First-principles data

SnZn5Sc6 (Cmmm)
functional: r2SCAN
atomic volume: 19.1 Å3/atom